According to r2SCAN meta-GGA, the complex of two cobalt atoms replacing two copper atoms in copper (No. 225) (periodic simulation cell of 108 sites) has a Co–Co distance in the lowest-energy configuration found of 2.52 angstrom.